First-principles data

According to HSE06, alpha-titanium (P63/mmc) has a mean Fermi velocity of 4.775 10⁵ m/s.